First-principles data

formula	system	theory	remark	log10 of the site-normalised net rate (s⁻¹) at 150 °C, parallel reactions not considered	log10 of the site-normalised net rate (s⁻¹) at 250 °C, parallel reactions not considered	log10 of the site-normalised net rate (s⁻¹) at 350 °C, parallel reactions not considered
amorphous HfO₂ with 6.7 OH/nm²	reaction O-H* + GaCl3 → O-GaCl2* + HCl at a full inhibitor layer of (dimethylamino)trimethylsilane (bound by SiMe3(NMe2) + H* → SiC3H9* + C2H7N; 2.5 per nm²), 1.19 nm² cell, gas at 10 Pa	transition-state theory on rev-vdW-DF2//r2SCAN+rVV10	not checked against measurements; from a constrained structure, not a true saddle; one patch of a glass that a learned potential made; the top may be a constrained point on the way into the layer; with estimated vibrations	-3.9	-0.8	-0.3